Zn₆Cd₃Mg₃Se₄S₈ in Cm
functional: GGA-PBE
remark: doubtful: it includes the strain energy of another functional's geometry
excess enthalpy over a mechanical mixture of P3m1 MgCdZn₂S₄ and P3m1 MgCdZn₂Se₄: 3.599 meV per atom

Mg3Cd3Zn6Se8S4 in Cm
functional: rVV10
remark: doubtful: it includes the strain energy of another functional's geometry
excess enthalpy over a mechanical mixture of P3m1 MgCdZn₂S₄ and P3m1 MgCdZn₂Se₄: 3.108 meV per atom